## hexagonal Ti$_{4}$NbCN$_{4}$ (space group P6$_{3}$/mmc)
isotropic Eliashberg theory in r²SCAN results
superconducting critical temperature T$_{c}$ from the isotropic Eliashberg equations: 6.9 K

## Nb2PdTe6 (space group C2/m), spin-orbit: if heavy
Eliashberg theory (on r²SCAN's linear response, with PBEsol's spin-orbit correction) results
superconducting critical temperature T$_{c}$ from the isotropic Eliashberg equations: 2.2 K
superconducting transition temperature from anisotropic Eliashberg theory in r2SCAN, including any correction for spin-orbit coupling: 2.8 K
electron-phonon coupling constant λ: 0.89
ω$_{log}$ (r2SCAN, with any SOC correction): 4.5 meV
Sommerfeld coefficient γ (r2SCAN, SOC-corrected where applicable): 12.11 mJ/(mol K²)
clean-limit λ$_{L}$ (r2SCAN, SOC-corrected where applicable): 158 nm

## tetragonal Zr$_{4}$NbN$_{5}$ (space group I4/m)
isotropic Eliashberg theory in r²SCAN results
superconducting critical temperature T$_{c}$ from the isotropic Eliashberg equations: 13.8 K

## cubic Sc$_{2}$TcRu (space group Fm$\bar{3}$m)
isotropic Eliashberg theory in r²SCAN results
superconducting critical temperature T$_{c}$ from the isotropic Eliashberg equations: 6.7 K

## Si3B11 (space group Cm), spin-orbit: if heavy
isotropic Eliashberg theory in r²SCAN results
superconducting critical temperature T$_{c}$ from the isotropic Eliashberg equations: 5.2 K

## Pd6PH2 (space group P2221)
isotropic Eliashberg theory in r²SCAN results
superconducting critical temperature T$_{c}$ from the isotropic Eliashberg equations: 0.0 K

## antiperovskite Sc$_{3}$InB, spin-orbit: if heavy
isotropic Eliashberg theory in r²SCAN results
superconducting critical temperature T$_{c}$ from the isotropic Eliashberg equations: 3.7 K

## rhombohedral Ca$_{4}$Ta$_{3}$NbN$_{8}$ (space group R$\bar{3}$m)
isotropic Eliashberg theory in PBEsol results
superconducting critical temperature T$_{c}$ from the isotropic Eliashberg equations: 11.9 K